DFT results

PbPtO3 (Cmcm), on the lattice of BaPtO3 | r²SCAN | vt (polycrystal): 1.950 km/s | ΘD (elastic): 269.8 K